Simulation summary

Crystal	Case	Functional	Remark	Activation barrier from the adsorbed reactant [eV]	Energy of the transition state less that on the clean surface, both relative to the gas [eV]
the reaction RhF* → Rh* + F* on Rh(111) precovered with 11.9 Zn per nm²	1.01 nm² cell	optB88-vdW//rev-vdW-DF2	the same calculation in rev-vdW-DF2 missed its lab check on clean surfaces' barriers	0.14	-1.98